Computed values

HISS predicts that the neutral point defect K_La in KLaFe₂O₆ (P4/mmm, tetragonal) (40-atom cell) (remark: doubtful) has a cell spin magnetic moment of 30 μB.
HSE12s gives the (010) facet of RbHS (P2₁/m, monoclinic) (15.1 Å film) a theoretical electronic band gap of 3.94 eV.
DFT (r2SCAN) predicts that a neutral Ti vacancy in Ti6PdSn (Pm-3) (32-atom cell) has a density of states within about 0.4 eV of the Fermi energy of 1.200 states/eV per atom.
DFT (r2SCAN) predicts that B₂₄C₅As (Cm, monoclinic) (middle pair) (remark: doubtful: the reference from which the result counts may be unsound) has a binding energy Eb of the defect pair (negative for attraction) of 0.340 eV.
HISS predicts that a 2D slab of ZnBr₂ has a theoretical width of the largest electronic gap close to EF of 5.441 eV and a theoretical energy gap between occupied and unoccupied states of 5.441 eV.
vdW-DF3-opt2 predicts that a slab cut parallel to the (0001) plane of Mg₂CuAl (about 13 Å thick (on the ordered crystal's own axes), with Ca for the outermost Mg) has a density of states within about 0.2 eV of the Fermi energy of 0.507 states/eV per atom.
rMS-RPBEl predicts that Ti₆Pt₇Al₁₆ (Fm3̄m, cubic) has a density of states within about 0.4 eV of the Fermi energy of 0.305 states/eV per atom.
hybrid DFT (HSE06) predicts that RbScTe₂ (P6₃/mmc, hexagonal) has a ΔHf of -1.45 eV per atom.
v2-sregTM gives a 2D slab of AsP (P3m1, trigonal) (2 layers) (remark: doubtful) an ionization energy of 5.87 eV.
v2-sregTM gives CoNiAs (Pnma, orthorhombic) a density of states within about 0.4 eV of the Fermi energy of 0.606 states/eV per atom.
PET-OMAD-S (machine-learned potential) predicts that the point defect Ga_In in InAl₄P₃Sb₂ (R3m, rhombohedral) (1 in 4) has a substitution energy of -0.25 eV.
PET-MAD-S 1.6 (machine-learned potential) gives the neutral point defect Al_In (site 2 of 6) in In₃AlNP₃ (Cm, monoclinic) (48-atom cell, from the pure elements) a formation energy E_f of -0.98 eV.
DFT-PBEsol gives the (100) facet of rutile RuO₂ (8.9 Å film) a surface energy per unit area of 1.64 J m⁻².
optB86b-vdW gives the point defect Sc_Ru in Ru₂B₃ (P6₃/mmc, hexagonal) (1 in 16) (remark: doubtful: it includes the strain energy of another functional's geometry) a substitution energy of 1.08 eV.
r2SCAN+rVV10 predicts that Fr₂MnCl₄ (I4/mmm, tetragonal) has a max. atomic spin moment ms of 4.522 μB.
DFT-PBEsol gives the (10-11) surface of Ca4Ag2Ga (R-3m) (4.4 Å film) an electron work function of 2.49 eV.
SG4 gives the neutral point defect Cᵢ in CoNi₂Sb (P4/mmm, tetragonal) (32-atom cell) a density of states within about 0.4 eV of the Fermi energy of 0.786 states/eV per atom.
r2SCAN+SOC gives the point defect Sb_Ge in Y₅Ge₃ (P6₃/mcm, hexagonal) (1 in 12) a substitution energy of -0.40 eV.
HISS+SOC predicts that the (100) facet of Ta₂Nb (I4/mmm, tetragonal) (11.5 Å film) has an electron work function of 3.68 eV.
DFT-PBEsol predicts that SrAgZnSi₂ (I4̄m2, tetragonal) (remark: without LO-TO splitting) has a highest phonon wavenumber at q = 0 (without LO–TO splitting) of 411 cm^-1.
SG4 gives the (10-10) surface of Zr2MoB6 (P6/mmm) (4.6 Å film) an electron work function of 4.04 eV.
DFT (r2SCAN) gives the (110) facet of Pt₂Pd (I4/mmm, tetragonal) (5.9 Å film) a density of states within about 0.2 eV of the Fermi energy of 1.838 states/eV per atom.
PET-OMat-S (machine-learned potential) predicts that NbVMo₂Pt₈ (Fmmm, orthorhombic) has a ΔHf of -0.50 eV per atom.
DFT-PBEsol predicts that the (112̄0) facet of RbIrPoO₆ (P312, trigonal) (5.5 Å film) has an ionization energy of 5.62 eV.
hybrid DFT (HSE06) gives AuRhO2 (P63/mmc) a volume of 12.6 Å^3/atom.
HISS+SOC gives the (100) surface of Sc2Pt2Ga (Immm) (6.3 Å film) an electron work function of 4.08 eV.
hybrid DFT (HSE06) gives the (100) facet of AgZnVO₄ (I4̄, tetragonal) (5.1 Å film) a surface energy per unit area of 0.43 J m⁻².
DFT (r2SCAN) predicts that the (110) facet of MoMnFeAl (F4̄3m, cubic) (4.1 Å film) (remark: doubtful) has a net magnetic moment μ of 1.00 μ_B/atom.
r2SCAN+D3(BJ) predicts that Ta substituting for In (6-fold site) in In3Se4 (R-3m) (16.7% Ta) has a density of states within about 0.4 eV of the Fermi energy of 0.409 states/eV per atom.
DFT-PBEsol gives the point defect Pd_Cu (site 3 of 3) in Sr₂Cu₄AlGe₃ (C222, orthorhombic) (1 in 12) a substitution energy of -1.06 eV.
DFT (r2SCAN) predicts that FePt₂Ni (C2/m, monoclinic) has a density of states within about 0.4 eV of the Fermi energy of 0.640 states/eV per atom, a spin polarization around the Fermi energy of -56.21 %, a GH of 103.7 GPa, an E_VRH of 270.7 GPa, a max. atomic spin moment ms of 3.503 μB and a Poisson's ratio (Hill) of 0.305.
DFT (r2SCAN) gives the point defect Cl_P in Y₆SbP₂Se₃ (P1̄, triclinic) (1 in 6) a substitution energy of 1.13 eV.